Simulation summary

DFT (r2SCAN) gives N substituting for O, with H added, near the a-HfO2/a-InGaZn4O7 interface (z = 2.7 Å into amorphous InGaZn4O7, with z = 0 at interface 1) (remark: one site in one model; shallow levels aren't counted; the passivant doesn't stay bonded at the defect; includes a wider rearrangement of the stack; a more oxidized form may be more stable; its depth differs with its charge) a stable charge with the Fermi level at the VBM of amorphous InGaZn4O7 of 6 e.